{"compound": "monoclinic Sn2MoO6", "space_group": "P2_1/c, monoclinic", "system": "(011) face", "method": "r²SCAN", "surface energy [J/m²]": 0.54}
{"compound": "monoclinic Pr3GaTe2", "space_group": "C2/m, monoclinic", "method": "HSE06", "remark": "4f levels left out", "calculated Eg [eV]": 0.00}
{"compound": "cubic LaLuAl4", "space_group": "F-43m, cubic", "method": "r2SCAN+rVV10", "atomic volume [Å3/atom]": 20.7}
{"compound": "hexagonal Y5Si3C", "space_group": "P6_3/mcm, hexagonal", "system": "(10-11) face", "method": "r²SCAN", "remark": "perhaps lowered by a distortion", "surface energy [J/m²]": 1.12}
{"compound": "trigonal Ba3Ge6O9N4", "space_group": "P3, trigonal", "system": "gap: HSE06, wavelength: 589, thickness: 500", "method": "r2SCAN with independent particles and HSE06's gap", "difference in optical absorption threshold between polarizations [eV]": 0.01, "absorption coefficient at 589 nm [per μm]": 0.00, "photovoltaic efficiency limit for an absorber thickness of 500 nm [%]": 0.0, "IPA optical dielectric constant": 3.34, "V-number": 43.1}
{"compound": "tetragonal ScIn3S6", "space_group": "I4_1/amd, tetragonal", "system": "temperature: 900, bands: hse06, carriers: holes, doping: 19", "method": "AMSET without the carriers' screening of phonons (r2SCAN's bands fitted to HSE06's, with spin-orbit coupling)", "AMSET hole drift mobility at T = 900 K [cm2/V·s]": 3, "μh (AMSET, 900 K, second-best axis) [cm2/V·s]": 4, "Fröhlich scattering fraction for holes in the impurity-free crystal at 900 K [%]": 94, "intrinsic hole–polar-phonon scattering rate at 900 K [per ps]": 399.8, "hole mobility at p = 10¹⁹ cm⁻³ and 900 K (AMSET) [cm2/V·s]": 3, "AMSET electrical conductivity at 900 K for a hole concentration of 10¹⁹ cm⁻³ [S/cm]": 4}
{"compound": "orthorhombic BaCu(AsO4)F", "space_group": "P2_12_12_1, orthorhombic", "method": "r2SCAN+U", "remark": "the magnetic order is undecided", "magnetic moment [μ_B/atom]": 0.12}
{"compound": "cubic Cs2HgTe", "space_group": "Fm-3m, cubic", "method": "r2SCAN+rVV10", "atomic volume [Å3/atom]": 43.4}
{"compound": "monoclinic silver diphosphide", "space_group": "P2_1/c, monoclinic", "method": "r²SCAN", "r2SCAN λep at a hole doping of 0.05 h⁺/atom": 0.445, "logarithmic average phonon frequency ω_log at 0.05 holes per atom in r2SCAN [meV]": 13.7, "anisotropic Tc at a doping of 0.05 holes per atom (r2SCAN) [K]": 0.9, "r2SCAN superconducting transition temperature at a doping of 0.05 holes per atom [K]": 0.9}
{"compound": "trigonal Cd2SeS", "space_group": "P3m1, trigonal", "method": "derived from AMSET without the carriers' screening of phonons (r2SCAN's bands fitted to HSE06's, with spin-orbit coupling), and from the phonons' Boltzmann equation (r2SCAN)", "peak n-type ZT at 600 K with the lattice thermal conductivity scaled from 300 K": 0.064}
{"compound": "Tb3Pt4Ga7", "space_group": "C2/m", "method": "r2SCAN, from the optical spectrum", "free-carrier plasma frequency ωp [eV]": 3.72}
{"compound": "CdSc2S4 thiospinel", "system": "(111) face", "method": "r²SCAN", "surface energy [J/m²]": 0.84}
{"compound": "α-MnMoO4", "space_group": "C2/m", "system": "temperature: 300", "method": "Boltzmann equation in PET-OMat, on a structure that the potential relaxed and DFT didn't", "mean relative phonon linewidth at 300 K (BTE, machine-learning potential) [%]": 8.48}
{"compound": "orthorhombic Zr3Cu4Si4", "space_group": "Immm, orthorhombic", "method": "r2SCAN, quasi-harmonic to first order", "direction-averaged linear expansion coefficient αL(300 K) computed with the r2SCAN functional [10⁻⁶/K]": 10.1, "mean linear CTE (300–1000 K, r2SCAN) [10⁻⁶/K]": 10.9, "thermodynamic Gruneisen parameter γth at T = 300 K from the r2SCAN meta-GGA": 1.82, "r2SCAN thermal pressure coefficient at 300 K [MPa/K]": 4.62}
{"compound": "rhombohedral Mg4HgS5", "space_group": "R-3m, rhombohedral", "method": "r2SCAN+rVV10", "magnetic moment [μ_B/atom]": 0.00}
{"compound": "hexagonal gadolinium indate", "space_group": "P6_3cm, hexagonal", "method": "HSE06, on the structure from r2SCAN", "electronic contribution to the relative permittivity at the HSE06 level": 3.91}